{"formula": "CaNi2O5", "sg": "Pmmn", "xc": "DFT (r2SCAN)", "lattice constant a [Å]": 3.634, "lattice constant b [Å]": 10.40, "lattice constant c [Å]": 5.413, "density [g/cm³]": 3.855, "mean distance to the nearest neighbour [Å]": 1.798, "shortest distance between two atoms [Å]": 1.475}
{"formula": "K₃ZnF₆", "sg": "I4/m, #87", "xc": "DFT (r2SCAN)", "lattice constant a [Å]": 6.014, "lattice constant c [Å]": 8.949}
{"formula": "YInZnS₃", "sg": "Cmcm, #63", "xc": "DFT (r2SCAN)", "lattice constant a [Å]": 3.947, "lattice constant b [Å]": 14.13, "lattice constant c [Å]": 10.55}
{"formula": "niobium gallium carbide", "sg": "R-3m, #166", "case": "Cd dopant on a Ga site (Cd(Ga)), 1 in every 7 substituted", "xc": "DFT (r2SCAN)", "lattice constant a [Å]": 3.147, "lattice constant c [Å]": 20.65, "mean distance from the doped site to its 12 nearest neighbours [Å]": 3.033, "change in volume per atom [%]": 0.996}
{"formula": "ZrAu", "sg": "P4/mmm", "case": "Ag substituting for Au, 1 in 16", "xc": "DFT (r2SCAN)", "lattice constant a [Å]": 3.075, "lattice constant c [Å]": 4.117, "mean distance from the doped site to its 12 nearest neighbours [Å]": 3.030, "change in volume per atom [%]": 0.099}
{"formula": "V2WMoS8", "sg": "P-6m2", "xc": "r2SCAN+D3(BJ)", "lattice constant a [Å]": 3.168, "lattice constant c [Å]": 24.39}
{"formula": "cubic magnesium dioxide", "case": "Pd dopant on a Mg site (Pd(Mg)), 1 in every 16 substituted", "xc": "DFT (r2SCAN)", "lattice constant a [Å]": 4.856, "mean distance from the doped site to its 6 nearest neighbours [Å]": 2.194, "change in volume per atom [%]": 1.345}
{"formula": "Ag₅ZnSb", "sg": "P4/mmm, #123", "case": "Li dopant on a Zn site (Li(Zn)), 1 in every 4 substituted", "xc": "DFT (r2SCAN)", "lattice constant a [Å]": 4.075, "lattice constant c [Å]": 8.116, "mean distance from the doped site to its 12 nearest neighbours [Å]": 2.873, "change in volume per atom [%]": 0.129}
{"formula": "NiCo3Al2", "sg": "P4/mmm", "xc": "DFT (PBEsol)", "lattice constant a [Å]": 2.828, "lattice constant c [Å]": 8.277, "density [g/cm³]": 7.260, "mean distance to the nearest neighbour [Å]": 2.420, "mean distance from Ni to its 8 nearest neighbours [Å]": 2.393}
{"formula": "Hf4C3S", "sg": "R-3m", "xc": "DFT (r2SCAN)", "lattice constant a [Å]": 3.353, "lattice constant c [Å]": 33.98}
{"formula": "L12 Pt3Ag", "sg": "Pm-3m", "xc": "DFT (r2SCAN)", "lattice constant a [Å]": 3.972, "expt.": "a = 3.9 Å (AuCu3 I type (L1_2))"}
{"formula": "CaSb₂F₁₂", "case": "nanosheet", "xc": "DFT (PBEsol)", "lattice constant a [Å]": 5.549, "lattice constant b [Å]": 5.848, "height between the outermost atoms [Å]": 7.458}
{"formula": "Pt₇Cu", "sg": "Fm-3m, #225", "case": "Ti dopant on a Pt site (Ti(Pt)) (next to 2 Cu and 10 Pt), 1 in every 28 substituted", "xc": "DFT (r2SCAN)", "lattice constant a [Å]": 7.803, "mean distance from the doped site to its 12 nearest neighbours [Å]": 2.722, "change in volume per atom [%]": -0.084}
{"formula": "PtNiCu2", "sg": "I-4m2", "case": "Co substituting for Cu (site 1 of 2), 6.25% Co", "xc": "DFT (PBEsol)", "lattice constant a [Å]": 3.666, "lattice constant c [Å]": 7.188, "mean distance from the doped site to its 12 nearest neighbours [Å]": 2.563, "change in volume per atom [%]": -0.159}
{"formula": "Pd₂AgSn", "sg": "P4/mmm, #123", "case": "Au dopant on a Pd site (Au(Pd)), 1 in every 16 substituted", "xc": "DFT (PBEsol)", "lattice constant a [Å]": 4.189, "lattice constant c [Å]": 3.754, "mean distance from the doped site to its 12 nearest neighbours [Å]": 2.882, "change in volume per atom [%]": 0.774}
{"formula": "Ru₅Si₃", "sg": "Pbam, #55", "case": "Sn dopant on a Ru site (Sn(Ru)) (next to 8 Ru and 6 Si), 1 in every 20 substituted", "xc": "DFT (r2SCAN)", "lattice constant a [Å]": 5.351, "lattice constant b [Å]": 9.828, "lattice constant c [Å]": 4.023, "mean distance from the doped site to its 14 nearest neighbours [Å]": 2.808, "change in volume per atom [%]": 2.485}